At the DFT-r2SCAN level, CuAs₂ in Pnnm, no. 58 shows a formation energy per atom of 0.09 eV per atom.

According to HSEsol, CdAu2SnS4 in P-1 has a formation energy per atom of -0.36 eV per atom.

At the rev-vdW-DF2 level, Ca₄O₃ in R3̄m, no. 166 shows a formation energy per atom of -2.65 eV per atom.

According to DFT-HSE06, Zn3Be2Te5 in C2 has a formation energy per atom of -0.56 eV per atom.

At the DFT-r2SCAN level, FeCoB₂ in I4̄m2, no. 119 shows a formation energy per atom of -0.27 eV per atom.

According to DFT-r2SCAN, Mg4PdAu3 in Im-3m has a formation energy per atom of -0.64 eV per atom.

According to r2SCAN+rVV10, Sb₃AsSe₅S in P3m1, no. 156 has a formation energy per atom of -0.22 eV per atom.

At the DFT-r2SCAN level, Li₂YScSe₂S₂ in R3̄m, no. 166 shows a formation energy per atom of -1.98 eV per atom.

At the DFT-r2SCAN level, Ag₂Te₂O₇ in Imma, no. 74 shows a formation energy per atom of -0.77 eV per atom.

According to DFT-HSE06, CsTa₃O₈ in Cmcm, no. 63 has a formation energy per atom of -2.85 eV per atom.

At the DFT-r2SCAN level, In₉O₈ in Fm3̄m, no. 225 shows a formation energy per atom of -1.31 eV per atom.

At the DFT-r2SCAN level, Co₄Be₃Si in Im3̄m, no. 229 shows a formation energy per atom of -0.36 eV per atom.

According to DFT-r2SCAN, AlB2-type CaSi2 in P6/mmm has a formation energy per atom of -0.34 eV per atom. In experiments on CaSi2 (C12, R-3m), the formation enthalpy is -151 kJ/mol (298 K).

At the DFT-r2SCAN level, ScAlCTe in P4₁, no. 76 shows a formation energy per atom of -0.51 eV per atom.

At the r2SCAN+U level, Cu₂SiO₄ in I4₁/amd, no. 141 shows a formation energy per atom of -1.75 eV per atom.

At the DFT-r2SCAN level, LaSi₂ in P6/mmm, no. 191 shows a formation energy per atom of -0.67 eV per atom. Experimentally, LaSi2 (I41/amd) has a formation enthalpy of -44.4 kcal/mol (298 K).